DFT results

monoclinic HfO2 in P21/c, (001) surface, 5.2 Å film; r²SCAN; mean nearest-neighbour distance 1.977 Å; slab thickness between the outermost nuclei 4.453 Å; min. internuclear distance 1.964 Å
PbFCl-type zirconium oxysulfide, (100)-oriented surface, 3.6 Å slab; r²SCAN; mean nearest-neighbour distance 2.265 Å; slab thickness between the outermost nuclei 2.910 Å; min. internuclear distance 2.105 Å
PdCo2 in P-3m1, (11-20)-oriented surface, 3.8 Å slab; LDA; mean nearest-neighbour distance 2.349 Å; slab thickness between the outermost nuclei 2.692 Å; min. internuclear distance 2.197 Å
yttrium monochloride in R-3m, atomically thin sheet, 3 layers thick; PBE+D3(BJ); mean nearest-neighbour distance 2.762 Å; thickness between the outermost atoms 25.06 Å; mean spacing of neighbouring layers 9.348 Å